## Si2N2O (Cmc21), cleavage on the (010) plane, sinoite structure, axes c < b < a, cut between atomic planes 1.37 Å apart, with N outermost on both sides
r2SCAN meta-GGA results
traction (at a rigid opening of 1.4 Å): 20.0 GPa
traction (at a rigid opening of 1.9 Å): 7.58 GPa
traction (at a rigid opening of 2.6 Å): 2.13 GPa
traction (at a rigid opening of 3.6 Å): 0.42 GPa